Computed values

* B27 TiSi: RPA@r²SCAN formation energy -0.69 eV/atom [lab value: formation enthalpy -159 kJ/mol]
* MnCu4ZnAl2 (#123): PET-OMat-S (machine-learned potential) volume 13.0 Å³/atom
* CrFe2Ru (#119): GGA-PBEsol (remark: doubtful) density of states within about 0.4 eV of the Fermi level 1.094 states/eV per atom, spin polarisation near the Fermi level 9.96 %, largest spin moment on one atom 1.624 μB
* K6OS2 (#164): GGA-PBEsol theoretical band gap 1.91 eV
* Nb2V2CrMoAl2 (#6), 1 + 1 superlattice: GGA-PBEsol (remark: doubtful: the average over energy may be far from the value at the Fermi level itself, and can even change the other way) density of states within about 0.4 eV of the Fermi level 1.169 states/eV per atom
* Ta2Pd5Ir5 (#10), 1 + 1 superlattice: r²SCAN volume 14.9 Å³/atom
* GaSe, free-standing 2D crystal, two layers, turned 180°, Se over Se: r²SCAN+D4 binding energy of the two layers 0.139 J/m²
* MgNbFeCo (P4/mmm), 2 + 2 superlattice: mBEEF density of states within about 0.4 eV of the Fermi level 0.392 states/eV per atom